formula	symmetry	theory	bulk modulus [GPa]	experiment
rock-salt HfN	Fm-3m, no. 225	r²SCAN	284	bulk modulus 306 GPa (rock salt, from single-crystal elastic constants)
MnFe2Sn3	Cmmm	r²SCAN	67	-
AgBC4N4	P-43m	r²SCAN	37	-
C11b MoSi2	-	r²SCAN	220	bulk modulus 188.7 GPa (tetragonal, 298 K, sample density 5.966 g/cm3, about 95% dense)